First-principles data

MACE-MPA-0 (machine-learned potential) run on Ba3Ca3As4P2 (space group R32) finished: K0 = 37 GPa